{"formula": "gas-phase reaction InH3(py) → InH3 + pyridine", "case": "py: pyridine", "xc": "a collision-limit estimate on PBE0-D3(BJ)", "remark": "not checked against measurements", "upper-limit estimate of log10(k∞ / s⁻¹) at T = 200 °C": 8.4, "upper-limit estimate of log10(k∞ / s⁻¹) at T = 300 °C": 9.9, "upper-limit estimate of log10(k∞ / s⁻¹) at T = 400 °C": 11.0}
{"formula": "amorphous 2:1:3 indium-gallium-zinc oxide", "case": "O atom (bonded to 1 In, 1 Ga and 2 Zn; 3.83 Å from the defect) at an O vacancy holding one H (charge -1; as H on metal; the missing O was bonded to 2 In, 1 Ga and 1 Zn; nearest metals In at 2.1 Å, Zn at 2.1 Å, Ga at 2.1 Å, In at 2.2 Å and Zn at 3.3 Å)", "xc": "HSE06 on r2SCAN geometries", "remark": "such values missed their lab check; a learned potential made the glass; metals trap two of the electrons, and in HSE06 such forms are almost never as stable as charge +1; includes a lasting rearrangement of the glass", "¹⁷O QCC (C_Q) [MHz]": 3.46}
{"formula": "the gas-phase reaction RhCp(CO)2 + NH3 → Rh(NH2)(CO)2 + CpH", "xc": "ωB97M-V//PBE0-D3(BJ)", "remark": "not checked against measurements; the saddle lies below the separated products; the barrier from the reactants' complex may be much higher", "Δ‡H (one step, 298 K, from separated reactants) [kJ mol⁻¹]": 134.0, "ΔG‡ (298 K, 1 bar), one step, relative to separated reactants [kJ mol⁻¹]": 179, "ΔG‡ (500 K, 1 bar), one step, relative to separated reactants [kJ mol⁻¹]": 210, "ΔG‡ (700 K, 1 bar), one step, relative to separated reactants [kJ mol⁻¹]": 241}
{"formula": "AlN:In (8.33 cat%), layered hexagonal structure with the layers fixed flat", "case": "on a wurtzite-phase (0001) template at +3% epitaxial strain, single quasirandom Al44In4N48 supercell", "xc": "r2SCAN+rVV10", "volume per cation site [Å³]": 19.72, "lattice constant ratio (c/a)": 1.348, "average biaxial film stress σf (compressive negative) [GPa]": -13.5}
{"formula": "wurtzite-structure Al0.75Sc0.25N with 4.17% of its cation sites occupied by Lu", "case": "zero stress, single Al34Sc12Lu2N48 SQS, lowest-energy unconstrained switching path found, 48 f.u. reversed", "xc": "r2SCAN+rVV10", "remark": "not checked against measurements", "ΔEsw (switching barrier) [meV per formula unit]": 71.6}
{"formula": "SiMe2(NMe2)2 adsorbed on amorphous Si2N2O with 1.7 NH2, 3.4 OH and 3.4 NH per nm²", "case": "molecular adsorption, coverage 0.85 nm⁻²", "xc": "rev-vdW-DF2//r2SCAN+rVV10", "remark": "not checked against measurements; one small patch, and a learned potential made the glass; the surface is metastable, as it has a lower form", "adsorption energy, negative when adsorption is favourable [eV]": -0.77}
{"formula": "zinc blende SiGe", "sg": "F-43m, cubic", "case": "point defect W(Si), ordered-alloy cell, N↑ − N↓ equivalent to 2 μB with defect charge 0 and 1 μB with defect charge -1", "xc": "DD-r2SCAN", "remark": "the same atoms are lower as another defect; the spin is unsure; such values missed their lab check", "Franck–Condon relaxation energy in charge state 0 after a vertical transition from charge state -1 [eV]": 0.05, "Huang–Rhys factor S for relaxation in charge state 0 from the geometry of charge state -1": 2.0, "ħΩ (charge 0, 0/-1 configuration coordinate) [meV]": 24, "Franck–Condon relaxation energy in charge state -1 after a vertical transition from charge state 0 [eV]": 0.05, "Huang–Rhys factor S for relaxation in charge state -1 from the geometry of charge state 0": 2.0, "ħΩ (charge -1, 0/-1 configuration coordinate) [meV]": 25}
{"formula": "SiF3N(CH3)2(a) → SiF2N(CH3)2(a) + F(a) on the Si-terminated (111) face of TiSi2, Strukturbericht C54", "xc": "RPBE//rev-vdW-DF2", "remark": "the saddle is mainly another motion than the bond's breaking", "TS energy vs. gas-phase reactant [eV]": 1.31}
{"formula": "monoclinic zirconium dioxide", "sg": "P21/c, monoclinic", "case": "point defect Al(Zr), spin state with total moment 1 μB for defect charge 0 and 0 μB for defect charge -1", "xc": "HISS", "remark": "the same atoms are lower as another defect; the carrier changes its orbital on the way; the host also self-traps holes; such barriers missed their lab check, and real ones can be far lower", "non-radiative hole-capture barrier by Marcus theory, starting from charge state -1 [eV]": 0.00}
{"formula": "Cl + Pd system (two neutral atoms in free space)", "case": "lowest potential curve found, separated-atom asymptote set to zero", "xc": "scalar-relativistic CCSD(T)", "remark": "not checked against measurements", "pair potential V(r) at r = 1.3 Å [eV]": 25.48, "pair potential V(r) at r = 1.4 Å [eV]": 15.30, "pair potential V(r) at r = 1.5 Å [eV]": 8.613, "pair potential V(r) at r = 1.6 Å [eV]": 4.235, "pair potential V(r) at r = 1.8 Å [eV]": -0.403, "pair potential V(r) at r = 2 Å [eV]": -2.284}
{"formula": "surface reaction CH3CHCH2_ads → CH3CHCH_ads + H_ads on single-crystal Ru(10-11)", "xc": "rev-vdW-DF2", "remark": "this method missed its lab check", "energy barrier for the surface reaction from the adsorbed initial state [eV]": 0.32, "TS energy vs. gas-phase reactant [eV]": -1.31}
{"formula": "m-hafnia", "case": "point defect B(i), spin state with total moment 0 μB for defect charge -1 and 1 μB for defect charge -2", "xc": "HSE", "remark": "one charge is never the lowest (negative U); such energies were too low in their lab check", "vertical photoionization energy for electron emission from charge state -2 [eV]": 2.11}
{"formula": "amorphous InGaZnO4 (a-InGaZnO4)", "case": "Zn atom (bonded to 5 O; to 4 O without the defect; 2.54 Å from the defect) at interstitial H (charge -1; as a hydroxyl; nearest metals Zn at 2.5 Å, Zn at 2.5 Å, Ga at 2.7 Å, In at 2.9 Å and Ga at 3.0 Å)", "xc": "r²SCAN", "remark": "not checked against measurements; a learned potential made the glass; it may ionize in a larger cell; metals trap two of the electrons, and in HSE06 such forms are almost never as stable as charge +1; without the cell's charged background, about 0.2 eV higher per unit of positive charge; with the core hole its sign may differ", "initial-state ΔBE(Zn 1s) vs. the Zn mean in the defect-free film [eV]": -0.45, "initial-state chemical shift of the Zn 1s XPS binding energy from the same atom's defect-free value [eV]": 0.07}
{"formula": "a single Mo adatom on W(110) with Sb in a quarter of its top layer", "xc": "RPBE", "remark": "not checked against measurements; the adatom is metastable, as it's lower once it enters or rearranges the surface; it may sink or react before it hops; the added element's arrangement is assumed", "lowest hopping diffusion barrier [eV]": 0.908}
{"formula": "perovskite BaTiO3 with 1 Ti for Ba and 1 Ba vacancy in 8 formula units", "case": "lowest arrangement found, stress-free, space group Pm, pseudocubic axes a ≤ b ≤ c", "xc": "r2SCAN+rVV10", "remark": "not checked against measurements; the cell is polar, so this may be a frozen ferroelectric's response; includes local shifts around the defects", "P_ionic from formal oxidation states [μC cm⁻²]": 60.3}
{"formula": "gaseous TiCp(NH2)2⁻", "case": "anion of: diamido(cyclopentadienyl)titanium", "xc": "ωB97M-V//ωB97X-D3(BJ)", "ground state multiplicity M": 3}
{"formula": "gas-phase reaction SiH3N(CH3)2 → HN(CH3)2 + SiH2", "xc": "transition-state theory on PBE0-D3(BJ) with Lindemann falloff", "remark": "the same calculation in ωB97M-V missed its lab check on main-group rates; the saddle lies below the separated products", "log10 k (s⁻¹) at 300 °C in 100 Pa N2": -10.6}
{"formula": "sapphire (aluminum oxide)", "case": "point defect H(i), charge -1, S6 symmetry, atom: the defect's H, with 2 Al as neighbours", "xc": "r²SCAN", "on-site force constant along the stiffest axis (all other atoms fixed) [eV/Å²]": 17.5, "intermediate principal value of the onsite force-constant tensor Φii (all other atoms clamped) [eV/Å²]": 6.88, "minimum principal value of the onsite force-constant tensor Φii (all other atoms clamped) [eV/Å²]": 6.83, "harmonic zero-point energy difference (H minus D) [meV]": 88}
{"formula": "gas-phase reaction Ti(SiH3)(NMe2)3 → Ti(NMe2)3 + SiH3", "xc": "a collision-limit estimate on ωB97M-V//PBE0-D3(BJ)", "remark": "not checked against measurements", "upper-limit estimate of log10(k∞ / s⁻¹) at T = 200 °C": -7.4, "upper-limit estimate of log10(k∞ / s⁻¹) at T = 300 °C": -2.9, "upper-limit estimate of log10(k∞ / s⁻¹) at T = 400 °C": 0.3}
{"formula": "freestanding (010)-oriented Hf0.5Zr0.5O2 thin film 6 cation layers thick, cut from the ferroelectric orthorhombic Pca2_1 phase", "case": "P ∥ c, alternating Hf/Zr planes, 2 HCl(ads)/27 Å² on each face", "xc": "HSE06 on r2SCAN+rVV10 geometries", "remark": "not checked against measurements; sensitive to the arrangement of H; the k-mesh can miss a band edge", "ionisation energy I (mean of top and bottom faces) [eV]": 8.64, "electron affinity averaged over both surfaces [eV]": 3.85, "calculated band gap (counting any surface states) [eV]": 4.8}
{"formula": "silicon", "case": "point defect Y(i), charge +3, atom: Si with 4 Si at 2.31 to 2.52 Å and 1 Y at 2.61 Å, 2.6 Å from the defect", "xc": "HSE06 ΔSCF on r2SCAN geometries", "remark": "such values missed their lab check; one k-point can split like atoms by about 0.3 eV; the frozen core may make Si's shifts 10 to 20% too large", "Si 2p core-level shift (CLS) referenced to the ideal bulk crystal [eV]": 1.48}
{"formula": "biaxially strained (−1.5%) clean Si(001)-(2×1)", "case": "reaction C (adatom) + Si (top layer) → C (top layer) + Si (adatom) (an adatom's exchange into the top layer), in-plane supercell area 2.29 nm²", "xc": "transition-state theory on rev-vdW-DF2//r2SCAN+rVV10", "remark": "not checked against measurements", "common logarithm of the reaction rate constant over the barrier (s⁻¹) at T = 400 °C": 6.2, "common logarithm of the reaction rate constant over the barrier (s⁻¹) at T = 600 °C": 7.8, "common logarithm of the reaction rate constant over the barrier (s⁻¹) at T = 800 °C": 8.8, "common logarithm of the reaction rate constant over the barrier (s⁻¹) at T = 1000 °C": 9.5}
{"formula": "Zr(NMe2)4 adsorbed on α-cristobalite SiO2(101) with 2.4 OSiMe3 and 2.4 OH per nm²", "case": "molecular adsorption, coverage 0.61 nm⁻²", "xc": "HSE06-D3//r2SCAN+rVV10", "remark": "not checked against measurements; one of several forms of this termination", "adsorption energy, negative when adsorption is favourable [eV]": -0.88}
{"formula": "amorphous hydrogenated silicon carbonitride (a-SiCN:H) containing 39 at.% hydrogen (Si36N22C28H54 model)", "case": "reaction Si-CH3 + H2O → Si-OH + CH4 of one molecule with one Si-CH3 bond, pre-reactive complex, one typical scissile bond (1.86 Å), attack at Si bearing 2 N and 2 C, leaving-group C attached to 3 H and 1 Si at 110°, 110° and 113° to the scissile bond", "xc": "r2SCAN+rVV10", "remark": "the glass is a bond-switching model", "Bader atomic charge Q of the attacked silicon centre [e]": 2.97, "Bader charge of the leaving carbon [e]": -0.76, "AIM charge on the oxygen atom from the reactant molecule [e]": -1.26, "Bader effective charge of the H atom that undergoes transfer [e]": 0.63}
{"formula": "monoclinic HfO2(001)/amorphous SiO2 stack", "case": "Si atom (bonded to 2 O at 1.63 to 1.77 Å with an angle of 102°; 3.3 Å from the defect's centre; 2.5 Å into the amorphous SiO2 from the interface) at interstitial Hf (charge +2; 1.0 Å into the amorphous SiO2 from the interface) in a stack", "xc": "HSE", "remark": "one small model of the interface; includes a wider rearrangement of the stack; atoms move off their sites", "ground-state intrinsic atomic orbital (IAO) charge on the silicon atom [e]": 0.95}
{"formula": "loss of one H atom from adsorbed CH2CC to the surface, forming CHCC* and H*, on Si-terminated TaSi2(10-12)", "xc": "optB88-vdW//rev-vdW-DF2", "remark": "the same calculation in rev-vdW-DF2 missed its lab check", "energy barrier for the surface reaction from the adsorbed initial state [eV]": 0.74}
{"formula": "reaction Sc(Me-amd)3* → Sc(Me-amd)2* + Me-amd* on Al/Sc-terminated Al3Sc(111)", "case": "Me-amd: N,N'-dimethylacetamidinate", "xc": "rev-vdW-DF2", "stretched Sc-N bond length in the TS geometry (bond breaking) [Å]": 2.79, "modulus of the imaginary harmonic frequency of the transition structure on a rigid slab [cm⁻¹]": 21, "Bader charge on the adsorbate in the transition state (net) [e]": -0.59, "change in forward activation energy on including zero-point energy [eV]": 0.00}
{"formula": "AlN(0001) with θ(NH2) = 0.75 and θ(NH3) = 0.25 per top-layer Al atom", "case": "dichlorobis(cyclopentadienyl)hafnium adsorbed, in-plane cell area 1.00 nm²", "xc": "rev-vdW-DF2//r2SCAN+rVV10", "remark": "not checked against measurements; the polar slab has an unscreened field", "energy of molecular adsorption, with negative values meaning bound [eV]": -0.64}
{"formula": "O dangling bond (back-bonded to two Al atoms) with added H near the amorphous Al2O3/monolayer MoS2 interface", "case": "1.7 Å from interface 1 on the amorphous Al2O3 side", "xc": "r2SCAN+rVV10", "remark": "one site in one model; this method missed its lab check", "relaxed O-H bond length, charge 0 [Å]": 0.962, "harmonic O-H stretch wavenumber, charge state 0 [cm⁻¹]": 3806, "anharmonic oxygen-hydrogen stretching wavenumber, charge 0 [cm⁻¹]": 3632, "harmonic O-D stretching-mode wavenumber in the 0 charge state [cm⁻¹]": 2771, "anharmonic ν(O-D), q = 0 [cm⁻¹]": 2678}
{"formula": "gaseous CoMe(CO)3", "case": "name: tricarbonyl(methyl)cobalt", "xc": "ωB97M-V//ωB97X-D3(BJ)", "remark": "a ground state's spin is unsure", "ΔE_relax (cation, neutral geometry → cation geometry) [eV]": -0.43, "negative-ion energy change on relaxing from the neutral's geometry [eV]": -0.60}
{"formula": "wurtzite-structure ZnO with 25% of its cation sites occupied by Ca", "case": "(0001)-oriented film at 0% biaxial strain, single Zn36Ca12O48 special quasirandom structure", "xc": "r2SCAN+rVV10", "remark": "not checked against measurements", "stiffened longitudinal acoustic velocity along c [km/s]": 5.95}
{"formula": "amorphous In-Zn oxide (In:Zn = 1:3)", "case": "O atom (bonded to 2 In and 2 Zn; 3.18 Å from the defect) at an O vacancy holding one H (charge -1; as H on metal; the missing O was bonded to 3 In and 1 Zn; nearest metals In at 1.7 Å, Zn at 2.0 Å, Zn at 2.2 Å, Zn at 2.7 Å and Zn at 3.0 Å)", "xc": "LAK on r2SCAN geometries", "remark": "such values missed their lab check; a learned potential made the glass; it may ionize in a larger cell; metals trap two of the electrons, and in HSE06 such forms are almost never as stable as charge +1", "¹⁷O QCC (C_Q) [MHz]": 2.96}